Relaxed structures from a DFT study of As on Si's site next to Ti on Si's site in SiC (P63mc)

They can include metastable forms and reference structures, such as a clean host or a free molecule. Learned potentials proposed many of the starting structures, and made any amorphous part.

A periodic cell (AsC200Si198Ti, charge +1), relaxed in r2SCAN:
400
Lattice="15.3893 0 0 -7.6947 13.3275 0 0 0 20.1545" pbc="T T T"
Si 6.155 0 -0.002
Si 13.849 2.665 0.005
Si -3.078 10.662 -0.002
Si -0.001 10.663 -0.002
C 3.078 -0.001 1.889
C 6.155 0 1.889
C 9.232 0 1.889
C 1.547 2.668 1.879
C 4.619 2.667 1.886
C 7.691 2.667 1.886
C 10.761 2.669 1.878
C 13.848 2.665 1.922
C 0.006 5.338 1.879
C 3.079 5.333 1.887
C 6.155 5.332 1.888
C 9.231 5.332 1.887
C 12.303 5.338 1.879
C -1.54 7.998 1.889
C 1.541 7.999 1.886
C 4.617 7.997 1.888
C 7.693 7.997 1.888
C 10.769 7.998 1.886
C -3.079 10.662 1.889
C -0.001 10.662 1.889
C 3.077 10.659 1.886
C 6.155 10.66 1.887
C 9.233 10.66 1.886
C 4.614 13.317 1.878
C 7.696 13.318 1.879
Si 0.026 1.76 2.497
Si 3.086 1.776 2.512
Si 6.156 1.777 2.516
Si 9.225 1.777 2.516
Si 12.279 1.759 2.497
Si 1.542 4.445 2.505
Si 4.619 4.443 2.516
Si 7.693 4.443 2.517
Si 10.768 4.444 2.512
Si -1.542 4.475 2.497
Si -3.083 7.114 2.516
Si 0.003 7.116 2.512
Si 3.079 7.11 2.516
Si 6.155 7.109 2.517
Si 9.232 7.109 2.517
Si -4.618 9.774 2.517
Si -1.54 9.776 2.517
Si 1.539 9.775 2.516
Si 4.616 9.773 2.517
Si 7.694 9.772 2.517
Si -6.153 12.432 2.516
Si -3.077 12.438 2.517
Si -0.001 12.439 2.518
Si 3.073 12.433 2.516
Si 6.154 12.435 2.512
C 0.113 1.71 4.371
C 12.189 1.707 4.368
C 3.104 1.776 4.414
C 6.156 1.776 4.414
C 9.209 1.777 4.414
C 1.542 4.445 4.41
C 4.618 4.444 4.415
C 7.692 4.444 4.415
C 10.769 4.444 4.412
C -1.541 4.575 4.371
C -3.09 7.129 4.415
C 0.011 7.132 4.414
C 3.079 7.11 4.415
C 6.155 7.108 4.415
C 9.231 7.11 4.415
C -4.616 9.774 4.414
C -1.539 9.777 4.414
C 1.537 9.775 4.414
C 4.616 9.772 4.415
C 7.694 9.772 4.415
C -6.145 12.419 4.415
C -3.076 12.438 4.414
C -0.003 12.438 4.415
C 3.065 12.419 4.414
C 6.155 12.436 4.412
Ti 13.839 2.659 4.924
Si 6.156 0 5.037
Si 1.57 2.662 5.004
Si 4.63 2.668 5.036
Si 7.685 2.668 5.038
Si 10.739 2.666 5.034
Si 3.085 5.336 5.033
Si 6.157 5.334 5.037
Si 9.228 5.335 5.036
Si 0.012 5.361 5.004
Si 12.294 5.358 5.034
Si -1.542 8.005 5.034
Si 1.547 8.007 5.036
Si 4.619 7.997 5.037
Si 7.693 7.996 5.038
Si 10.764 8.005 5.038
Si -3.078 10.662 5.036
Si -0.001 10.663 5.037
Si 3.074 10.653 5.038
Si 6.155 10.656 5.036
Si 9.236 10.652 5.038
Si -4.612 13.321 5.034
Si 1.533 13.325 5.036
Si 4.6 13.3 5.034
Si 7.709 13.3 5.034
C 3.081 -0.001 6.926
C 6.156 0 6.927
C 9.233 0 6.927
C 1.575 2.647 6.912
C 4.621 2.665 6.928
C 7.692 2.666 6.929
C 10.767 2.665 6.926
C -3.081 5.336 6.928
C 3.079 5.332 6.928
C 6.156 5.331 6.928
C 9.232 5.332 6.928
C 0.002 5.373 6.912
C -4.619 7.999 6.929
C -1.539 8.001 6.926
C 1.54 8.002 6.928
C 4.617 7.997 6.928
C 7.694 7.997 6.928
C -6.155 10.66 6.929
C -3.078 10.663 6.927
C 0 10.663 6.927
C 3.077 10.661 6.929
C 6.155 10.661 6.928
C -7.693 13.323 6.928
C 4.613 13.324 6.926
C 13.822 2.65 6.984
Si 1.546 0.859 7.566
Si 4.621 0.887 7.561
Si 7.694 0.889 7.559
Si 10.768 0.886 7.56
Si 13.845 0.856 7.572
As 0.003 3.557 7.564
Si 3.109 3.565 7.568
Si 6.16 3.556 7.562
Si 9.226 3.556 7.561
Si 12.28 3.567 7.572
Si -1.562 6.241 7.566
Si 1.563 6.242 7.568
Si 4.623 6.224 7.561
Si 7.694 6.221 7.56
Si 10.764 6.226 7.562
Si -3.082 8.89 7.559
Si 0 8.891 7.561
Si 3.082 8.889 7.562
Si 6.156 8.884 7.56
Si 9.231 8.884 7.562
Si -4.616 11.546 7.559
Si 4.614 11.544 7.561
Si 7.695 11.541 7.562
Si -1.539 11.551 7.559
Si 1.538 11.551 7.559
C 1.538 0.888 9.456
C 4.617 0.889 9.455
C 7.694 0.889 9.454
C 10.772 0.889 9.455
C 13.85 0.88 9.463
C 0.007 3.559 9.504
C 3.08 3.556 9.456
C 6.156 3.555 9.456
C 9.231 3.555 9.455
C 12.304 3.559 9.463
C -1.541 6.22 9.456
C 1.541 6.222 9.456
C 4.617 6.22 9.455
C 7.694 6.22 9.455
C 10.771 6.221 9.456
C -3.079 8.886 9.454
C 0 8.886 9.455
C 3.078 8.886 9.456
C 6.155 8.885 9.455
C 9.233 8.885 9.456
C 4.616 11.549 9.455
C 7.695 11.549 9.456
C -4.617 11.55 9.454
C -1.539 11.551 9.454
C 1.539 11.551 9.454
Si 6.157 -0.001 10.08
Si 9.232 0 10.08
Si 1.565 2.653 10.099
Si 4.624 2.663 10.083
Si 7.694 2.665 10.08
Si 10.764 2.664 10.084
Si 13.826 2.652 10.093
Si 3.083 5.335 10.085
Si 6.157 5.332 10.081
Si 9.231 5.332 10.081
Si 12.305 5.336 10.087
Si 0.001 5.361 10.099
Si -4.619 7.999 10.081
Si -1.541 8.004 10.082
Si 1.54 8.005 10.083
Si 4.618 7.998 10.081
Si 7.694 7.997 10.08
Si -6.155 10.66 10.081
Si -3.077 10.663 10.08
Si 0 10.665 10.08
Si 3.076 10.663 10.08
Si 6.155 10.66 10.081
Si -4.612 13.323 10.082
Si 4.611 13.322 10.084
Si 7.695 13.32 10.087
C 0.001 0 11.971
C 3.078 0 11.968
C 6.155 0 11.967
C 9.233 0 11.967
C 12.31 0 11.97
C -1.539 2.666 11.97
C 1.539 2.666 11.973
C 4.617 2.666 11.968
C 7.694 2.666 11.968
C 10.771 2.666 11.97
C -3.079 5.333 11.971
C 0 5.333 11.973
C 3.078 5.332 11.969
C 6.155 5.332 11.968
C 9.233 5.332 11.968
C -4.617 7.997 11.968
C -1.54 7.997 11.968
C 1.538 7.997 11.968
C 4.617 7.997 11.967
C 7.694 7.997 11.967
C -6.156 10.662 11.968
C -3.078 10.663 11.967
C -0.001 10.663 11.967
C 3.077 10.663 11.968
C 6.155 10.662 11.968
Si -0.001 1.774 12.603
Si 3.082 1.775 12.604
Si 6.157 1.776 12.6
Si 9.231 1.776 12.601
Si 12.307 1.775 12.603
Si -1.542 4.445 12.603
Si 1.542 4.445 12.604
Si 4.619 4.443 12.6
Si 7.694 4.443 12.599
Si 10.77 4.443 12.601
Si -3.079 7.111 12.602
Si -0.001 7.114 12.604
Si 3.079 7.11 12.6
Si 6.156 7.109 12.599
Si 9.233 7.109 12.599
Si -4.617 9.774 12.599
Si -1.539 9.776 12.599
Si 1.538 9.776 12.6
Si 4.616 9.774 12.599
Si 7.694 9.773 12.599
Si -6.155 12.437 12.602
Si -3.077 12.439 12.599
Si -0.001 12.439 12.599
Si 3.076 12.439 12.601
Si 6.154 12.438 12.601
C -0.001 1.778 14.494
C 3.078 1.777 14.495
C 6.155 1.777 14.493
C 9.233 1.777 14.494
C 12.311 1.778 14.495
C -1.539 4.443 14.494
C 1.538 4.443 14.494
C 4.616 4.443 14.493
C 7.694 4.443 14.493
C 10.772 4.443 14.494
C -3.078 7.109 14.494
C -0.001 7.109 14.495
C 3.077 7.109 14.493
C 6.155 7.108 14.493
C 9.233 7.109 14.493
C -4.617 9.774 14.493
C -1.539 9.774 14.493
C 1.538 9.774 14.493
C 4.616 9.774 14.493
C 7.694 9.774 14.493
C -6.156 12.439 14.494
C -3.078 12.439 14.493
C -0.001 12.439 14.493
C 3.077 12.439 14.494
C 6.155 12.439 14.494
Si -0.001 -0.001 15.118
Si 3.078 -0.001 15.118
Si 6.155 0 15.117
Si 9.232 0 15.117
Si 12.311 0 15.118
Si -1.54 2.666 15.118
Si 1.539 2.666 15.118
Si 4.618 2.666 15.117
Si 7.694 2.666 15.116
Si 10.771 2.666 15.118
Si -3.08 5.332 15.118
Si -0.001 5.332 15.118
Si 3.079 5.332 15.117
Si 6.156 5.332 15.116
Si 9.232 5.332 15.116
Si -4.618 7.998 15.116
Si -1.54 7.998 15.118
Si 1.539 7.998 15.117
Si 4.617 7.997 15.116
Si 7.694 7.997 15.116
Si -6.156 10.662 15.116
Si -3.078 10.662 15.117
Si -0.001 10.663 15.117
Si 3.077 10.662 15.116
Si 6.155 10.661 15.116
C -0.001 0 17.006
C 3.078 0 17.005
C 6.155 0 17.005
C 9.232 0 17.005
C 12.311 0 17.006
C -1.54 2.666 17.006
C 1.538 2.666 17.006
C 4.617 2.666 17.004
C 7.694 2.666 17.004
C 10.772 2.666 17.006
C -3.079 5.331 17.006
C -0.001 5.331 17.006
C 3.078 5.332 17.004
C 6.155 5.332 17.004
C 9.232 5.332 17.003
C -4.617 7.997 17.004
C -1.54 7.997 17.005
C 1.538 7.997 17.004
C 4.616 7.997 17.004
C 7.694 7.997 17.004
C -6.156 10.662 17.004
C -3.078 10.662 17.005
C -0.001 10.663 17.005
C 3.077 10.662 17.004
C 6.155 10.662 17.003
Si 1.539 0.888 17.634
Si 4.617 0.889 17.635
Si 7.694 0.889 17.635
Si 10.771 0.888 17.634
Si 13.85 0.889 17.636
Si -0.002 3.554 17.636
Si 3.079 3.555 17.633
Si 6.155 3.555 17.634
Si 9.231 3.555 17.633
Si 12.311 3.554 17.636
Si -1.54 6.221 17.634
Si 1.54 6.221 17.633
Si 4.617 6.22 17.634
Si 7.694 6.22 17.634
Si 10.77 6.221 17.633
Si -3.079 8.886 17.635
Si -0.001 8.886 17.635
Si 3.078 8.885 17.634
Si 6.155 8.885 17.634
Si 9.233 8.885 17.634
Si 4.616 11.549 17.633
Si 7.694 11.549 17.633
Si -4.617 11.55 17.635
Si -1.54 11.551 17.635
Si 1.538 11.551 17.635
C 1.539 0.888 19.529
C 4.616 0.889 19.531
C 7.694 0.889 19.531
C 10.771 0.888 19.529
C 13.85 0.89 19.534
C -0.002 3.554 19.535
C 3.079 3.556 19.527
C 6.155 3.555 19.529
C 9.23 3.556 19.527
C 12.311 3.554 19.534
C -1.54 6.221 19.529
C 1.541 6.221 19.527
C 4.617 6.22 19.529
C 7.693 6.22 19.53
C 10.769 6.221 19.527
C -3.079 8.885 19.531
C 0 8.885 19.531
C 3.078 8.885 19.529
C 6.155 8.884 19.53
C 9.232 8.885 19.529
C 4.616 11.548 19.527
C 7.694 11.548 19.527
C -4.618 11.55 19.531
C -1.54 11.551 19.531
C 1.538 11.551 19.531
Si 1.543 2.666 20.145
Si 4.618 2.666 20.15
Si 10.766 2.667 20.145
Si 0.002 5.335 20.145
Si 3.079 5.333 20.149
Si 12.307 5.335 20.145
Si 1.54 7.998 20.15
Si 4.614 13.323 20.145
Si 7.695 13.323 20.145
Si 3.078 -0.001 20.151
Si 9.232 0 20.152
Si 7.693 2.666 20.151
Si 6.155 5.332 20.151
Si 9.231 5.332 20.15
Si -4.619 7.998 20.151
Si -1.54 7.998 20.152
Si 4.617 7.997 20.151
Si 7.694 7.997 20.152
Si -6.156 10.661 20.151
Si 3.077 10.661 20.151
Si 6.155 10.66 20.15

A periodic cell (AsC200Si198Ti, net moment 1 μB), relaxed in r2SCAN:
400
Lattice="15.3893 0 0 -7.6947 13.3275 0 0 0 20.1545" pbc="T T T"
Si 3.077 -0.001 0
Si 6.156 0 0
Si 9.234 0 0.001
Si 13.849 2.665 0.023
Si 6.155 5.331 -0.002
Si -1.54 7.997 0
Si 4.616 7.996 -0.002
Si 7.693 7.996 -0.002
Si -3.079 10.662 0
Si 0 10.662 0
C 6.155 0 1.889
C 9.233 0 1.889
C 1.549 2.667 1.874
C 4.619 2.666 1.886
C 7.69 2.667 1.885
C 10.757 2.671 1.871
C 13.847 2.664 1.94
C 0.006 5.339 1.874
C 3.077 5.331 1.887
C 6.153 5.331 1.887
C 9.229 5.333 1.886
C 12.297 5.342 1.871
C -1.541 7.998 1.89
C 1.54 7.998 1.886
C 4.616 7.995 1.887
C 7.692 7.995 1.887
C 10.767 7.999 1.885
C -3.079 10.662 1.889
C 0 10.662 1.889
C 3.077 10.658 1.885
C 6.155 10.658 1.886
C 9.233 10.657 1.885
C -4.617 13.326 1.89
C 4.613 13.312 1.871
C 7.697 13.31 1.871
Si 0.033 1.75 2.508
Si 3.084 1.777 2.516
Si 6.156 1.778 2.518
Si 9.227 1.78 2.519
Si 12.268 1.752 2.515
Si 1.535 4.441 2.509
Si 4.616 4.442 2.517
Si 7.692 4.443 2.517
Si 10.77 4.442 2.514
Si -1.546 4.486 2.508
Si -3.086 7.114 2.519
Si 0.002 7.114 2.516
Si 3.077 7.108 2.517
Si 6.154 7.107 2.518
Si 9.231 7.108 2.518
Si -4.62 9.772 2.518
Si -1.54 9.775 2.519
Si 1.54 9.774 2.518
Si 4.616 9.772 2.517
Si 7.693 9.772 2.518
Si -6.155 12.43 2.519
Si -3.078 12.438 2.519
Si 0 12.439 2.519
Si 3.076 12.432 2.519
Si 6.154 12.437 2.514
C 0.164 1.664 4.351
C 12.159 1.689 4.352
C 3.112 1.776 4.415
C 6.155 1.777 4.414
C 9.201 1.78 4.414
C 1.534 4.44 4.41
C 4.616 4.443 4.415
C 7.69 4.444 4.415
C 10.769 4.442 4.412
C -1.555 4.642 4.351
C -3.1 7.142 4.415
C 0.016 7.139 4.415
C 3.078 7.108 4.415
C 6.154 7.107 4.415
C 9.229 7.109 4.415
C -4.617 9.774 4.414
C -1.539 9.778 4.415
C 1.538 9.774 4.414
C 4.615 9.769 4.415
C 7.693 9.77 4.415
C -6.138 12.404 4.415
C -3.074 12.437 4.415
C -0.003 12.438 4.415
C 3.063 12.41 4.414
C 6.153 12.436 4.412
Ti -1.498 2.69 4.852
Si 6.157 0 5.036
Si 9.232 0 5.032
Si 1.563 2.649 5.005
Si 10.755 2.649 5.029
Si 4.63 2.666 5.036
Si 7.685 2.666 5.037
Si 3.077 5.331 5.033
Si 6.155 5.333 5.037
Si 9.232 5.33 5.035
Si -3.095 5.368 5.032
Si -0.002 5.361 5.005
Si -1.543 8.004 5.032
Si 1.546 8.008 5.036
Si 4.617 7.996 5.036
Si 7.692 7.995 5.037
Si 10.762 8.008 5.038
Si 9.238 10.648 5.038
Si -3.079 10.662 5.035
Si 0 10.664 5.036
Si 3.073 10.654 5.037
Si 6.154 10.661 5.034
Si -7.672 13.295 5.032
Si -4.613 13.321 5.032
Si 4.594 13.321 5.029
C 6.157 0 6.927
C 9.233 0 6.925
C 1.576 2.647 6.915
C 4.622 2.665 6.929
C 7.693 2.667 6.929
C 10.768 2.663 6.926
C -3.082 5.337 6.93
C 3.078 5.331 6.929
C 6.155 5.331 6.928
C 9.232 5.331 6.928
C 0.002 5.373 6.915
C -1.539 8.001 6.926
C 1.541 8.002 6.929
C 4.616 7.997 6.928
C 7.693 7.996 6.929
C 10.769 7.999 6.931
C -3.078 10.663 6.927
C 0 10.663 6.927
C 3.078 10.66 6.929
C 6.155 10.661 6.928
C 9.233 10.658 6.931
C -7.692 13.321 6.93
C -4.613 13.326 6.926
C 4.612 13.325 6.926
C 13.821 2.649 6.969
Si 1.542 0.861 7.564
Si 4.621 0.887 7.559
Si 7.697 0.889 7.556
Si 10.773 0.889 7.555
Si 13.844 0.877 7.555
As -0.011 3.548 7.561
Si 3.103 3.562 7.567
Si 6.161 3.555 7.561
Si 9.233 3.553 7.557
Si 12.298 3.554 7.555
Si -1.561 6.237 7.564
Si 1.558 6.238 7.567
Si 4.621 6.223 7.559
Si 7.695 6.22 7.558
Si 10.767 6.222 7.561
Si -3.082 8.888 7.558
Si 0 8.89 7.559
Si 3.081 8.89 7.561
Si 6.156 8.886 7.558
Si 9.231 8.884 7.561
Si -4.617 11.546 7.558
Si 7.694 11.545 7.561
Si -1.538 11.551 7.557
Si 1.54 11.552 7.556
Si 4.616 11.551 7.557
C 1.54 0.889 9.458
C 4.618 0.889 9.455
C 7.696 0.889 9.454
C 10.774 0.89 9.454
C 13.854 0.882 9.46
C 0.017 3.564 9.519
C 3.084 3.556 9.458
C 6.158 3.555 9.456
C 9.233 3.555 9.454
C 12.307 3.561 9.46
C -1.538 6.22 9.458
C 1.544 6.224 9.458
C 4.618 6.221 9.455
C 7.695 6.22 9.455
C 10.771 6.222 9.457
C -3.078 8.886 9.455
C 0.001 8.887 9.455
C 3.08 8.887 9.456
C 6.156 8.885 9.455
C 9.233 8.885 9.457
C 7.696 11.549 9.457
C -4.616 11.551 9.455
C -1.538 11.551 9.454
C 1.54 11.552 9.454
C 4.618 11.55 9.454
Si 6.159 0 10.077
Si 9.235 0.001 10.077
Si 1.564 2.657 10.101
Si 4.625 2.664 10.081
Si 7.697 2.666 10.078
Si 10.77 2.666 10.079
Si 13.833 2.656 10.088
Si 3.083 5.335 10.084
Si 6.158 5.332 10.079
Si 9.233 5.331 10.078
Si 12.307 5.333 10.084
Si 0.005 5.358 10.101
Si -4.618 7.998 10.079
Si -1.539 8.002 10.08
Si 1.541 8.005 10.081
Si 4.619 7.999 10.079
Si 7.695 7.997 10.078
Si -6.155 10.661 10.079
Si -3.077 10.663 10.078
Si 0.001 10.665 10.077
Si 3.079 10.665 10.078
Si 6.156 10.662 10.078
Si -4.613 13.325 10.08
Si 4.616 13.326 10.079
Si 7.694 13.323 10.084
C 0.002 0 11.971
C 3.079 0 11.969
C 6.157 0 11.967
C 9.234 0.001 11.967
C 12.312 0.001 11.969
C -1.537 2.667 11.971
C 1.543 2.664 11.978
C 4.618 2.665 11.969
C 7.696 2.666 11.967
C 10.773 2.666 11.969
C -3.077 5.334 11.971
C 0.001 5.336 11.978
C 3.079 5.332 11.97
C 6.156 5.332 11.967
C 9.234 5.332 11.967
C -4.616 7.998 11.968
C -1.539 7.998 11.969
C 1.539 7.999 11.969
C 4.617 7.997 11.967
C 7.695 7.997 11.967
C -6.155 10.663 11.968
C -3.077 10.663 11.967
C 0 10.663 11.967
C 3.078 10.663 11.967
C 6.156 10.663 11.967
Si 0.001 1.775 12.603
Si 3.083 1.774 12.605
Si 6.158 1.777 12.599
Si 9.234 1.777 12.599
Si 12.309 1.776 12.601
Si -1.541 4.445 12.603
Si 1.542 4.445 12.604
Si 4.619 4.443 12.6
Si 7.695 4.443 12.598
Si 10.772 4.443 12.599
Si -3.078 7.11 12.601
Si 0 7.115 12.605
Si 3.079 7.111 12.6
Si 6.156 7.109 12.598
Si 9.234 7.109 12.598
Si -4.616 9.774 12.598
Si -1.538 9.776 12.599
Si 1.54 9.776 12.599
Si 4.617 9.775 12.598
Si 7.695 9.774 12.598
Si -6.154 12.438 12.601
Si -3.076 12.439 12.599
Si 0.001 12.44 12.598
Si 3.078 12.44 12.599
Si 6.156 12.439 12.599
C 0 1.777 14.495
C 3.079 1.777 14.497
C 6.156 1.777 14.493
C 9.234 1.777 14.494
C 12.312 1.778 14.495
C -1.539 4.443 14.495
C 1.539 4.443 14.496
C 4.617 4.442 14.493
C 7.694 4.443 14.492
C 10.773 4.443 14.493
C -3.078 7.109 14.495
C 0 7.11 14.497
C 3.078 7.109 14.493
C 6.156 7.108 14.492
C 9.234 7.109 14.492
C -4.616 9.774 14.492
C -1.539 9.775 14.493
C 1.539 9.775 14.493
C 4.616 9.774 14.492
C 7.695 9.774 14.492
C -6.155 12.439 14.495
C -3.077 12.439 14.493
C 0 12.44 14.493
C 3.078 12.44 14.494
C 6.156 12.439 14.493
Si 0 0 15.118
Si 3.079 -0.001 15.118
Si 6.156 0 15.117
Si 9.234 0 15.117
Si 12.312 0 15.118
Si -1.539 2.666 15.119
Si 1.539 2.666 15.12
Si 4.618 2.665 15.118
Si 7.695 2.666 15.116
Si 10.773 2.666 15.118
Si -3.079 5.331 15.118
Si 0 5.332 15.12
Si 3.079 5.332 15.117
Si 6.156 5.332 15.116
Si 9.233 5.332 15.115
Si -4.617 7.998 15.116
Si -1.54 7.998 15.118
Si 1.539 7.999 15.118
Si 4.617 7.997 15.116
Si 7.695 7.997 15.115
Si -6.155 10.662 15.116
Si -3.078 10.662 15.117
Si 0 10.663 15.117
Si 3.078 10.663 15.116
Si 6.156 10.662 15.115
C -0.001 0 17.006
C 3.078 -0.001 17.005
C 6.156 0 17.005
C 9.233 0 17.004
C 12.312 0 17.006
C -1.539 2.666 17.006
C 1.538 2.666 17.007
C 4.617 2.665 17.004
C 7.694 2.665 17.003
C 10.773 2.666 17.006
C -3.079 5.331 17.006
C 0 5.331 17.007
C 3.078 5.332 17.003
C 6.155 5.331 17.003
C 9.232 5.332 17.002
C -4.617 7.997 17.003
C -1.54 7.998 17.005
C 1.539 7.998 17.004
C 4.616 7.997 17.003
C 7.694 7.997 17.003
C -6.156 10.662 17.003
C -3.078 10.662 17.005
C 0 10.662 17.005
C 3.077 10.662 17.003
C 6.155 10.661 17.002
Si 1.539 0.887 17.636
Si 4.617 0.888 17.636
Si 7.694 0.889 17.636
Si 10.771 0.888 17.636
Si 13.85 0.891 17.64
Si -0.003 3.553 17.64
Si 3.079 3.555 17.634
Si 6.156 3.554 17.635
Si 9.232 3.555 17.633
Si 12.313 3.553 17.64
Si -1.54 6.221 17.636
Si 1.54 6.221 17.634
Si 4.617 6.22 17.635
Si 7.694 6.22 17.634
Si 10.77 6.22 17.633
Si -3.079 8.885 17.636
Si -0.001 8.886 17.636
Si 3.078 8.885 17.635
Si 6.155 8.885 17.634
Si 9.233 8.885 17.634
Si 4.617 11.549 17.633
Si 7.694 11.548 17.633
Si -4.617 11.55 17.636
Si -1.539 11.551 17.636
Si 1.539 11.551 17.636
C 1.539 0.887 19.528
C 4.616 0.888 19.531
C 7.694 0.889 19.53
C 10.771 0.888 19.528
C 13.85 0.89 19.537
C -0.003 3.553 19.537
C 3.08 3.556 19.526
C 6.155 3.555 19.528
C 9.229 3.556 19.524
C 12.313 3.553 19.537
C -1.54 6.221 19.528
C 1.541 6.221 19.526
C 4.616 6.22 19.529
C 7.692 6.22 19.529
C 10.767 6.221 19.524
C -3.079 8.885 19.531
C -0.001 8.885 19.531
C 3.078 8.884 19.528
C 6.154 8.883 19.529
C 9.231 8.884 19.528
C -4.618 11.55 19.531
C 4.616 11.546 19.524
C 7.693 11.546 19.524
C -1.54 11.55 19.531
C 1.538 11.55 19.53
Si 1.543 2.666 20.148
Si 10.766 2.668 20.148
Si 0.002 5.335 20.148
Si 12.305 5.335 20.147
Si 4.615 13.321 20.148
Si 7.695 13.32 20.147
Si 4.617 2.666 20.152
Si 7.693 2.667 20.152
Si 3.078 5.331 20.151
Si 9.231 5.332 20.152
Si 1.539 7.997 20.152
Si 10.769 7.997 20.152
Si 3.078 10.661 20.152
Si 6.155 10.66 20.152
Si 9.232 10.66 20.152
